First-principles data

Calculations on Al3GaSb2As2 (Pmm2) with PBE yield a calculated band gap of 0.55 eV. Calculations on NbCrN2 (P4/mmm) (+1.5% uniaxial strain along [100]) with HSE06 yield a calculated band gap of 0.00 eV.